Calculated properties

formula  space group  case  theory  remark  result
Au5AgZn4(110) surface  #123  6.4 Å film  r2SCAN meta-GGA  -  electronic DOS in a window of about ±0.2 eV centered on the Fermi energy 0.293 states/eV per atom
LaCo  #194  substitutional Ru on the Co site, 1 in 16  r2SCAN meta-GGA  doubtful: it includes the strain energy of another functional's geometry  substitutional energy -0.5 eV
FrNa2P(100) surface  #59  7.4 Å film  HSE06 hybrid DFT  -  theoretical lowest direct bandgap 0.357 eV
Ba2AgAuAs2  #187  neutral Au-site vacancy, 24-atom cell  r2SCAN meta-GGA  -  mean outward NN displacement Δr around the defect 0.009 Å; largest displacement of a host atom 0.061 Å
Ru4NiAl5  C2/m  -  HSE12  -  theoretical bandgap energy 0.0 eV
Mg3PdZn(110) surface  #12  8.7 Å film  DFT (PBEsol)  -  E_surf 0.9 J/m^2
Bi2Si3O9  #176  substitutional Ru on the Bi site, 1 in 4  HSE06 hybrid DFT  doubtful  theoretical width of the largest electronic gap close to EF 2.401 eV
LaRhPdSbAs  P4/nmm  -  DFT (PBEsol)  without LO-TO splitting  maximum zone-center phonon frequency (no LO-TO splitting) 262 cm-1
Cd5STe4  Cm  Se substituting for Te (site 2 of 4), 1 in 12  r2SCAN meta-GGA  -  lattice parameter a 7.834 Å; unit-cell edge length b 4.523 Å; cell parameter along the c axis 18.66 Å; ⟨dNN⟩ (dopant site, 4-fold coordination) 2.671 Å; change in average atomic volume -1.320 %
MgV2ZrO6  #146  neutral interstitial F, 40-atom cell  HSE06 hybrid DFT  -  total magnetization of the cell 15 μB; largest atomic spin magnetic moment 1.645 μB
PdCr2Te4  #141  substitutional Mn on the Cr site, 1 in 8  DFT (PBEsol)  -  electronic DOS in a window of about ±0.4 eV centered on the Fermi energy 0.488 states/eV per atom; spin polarization P close to the Fermi level 16.99 %; total magnetization of the cell 21.34 μB; largest atomic spin magnetic moment 3.125 μB
Ba2TaN3  C2/c  C substituting for N (site 1 of 4), 1 in 12  DD-r²SCANH  -  theoretical occupied-unoccupied gap 1.339 eV; total magnetization of the cell 1 μB; largest atomic spin magnetic moment 0.291 μB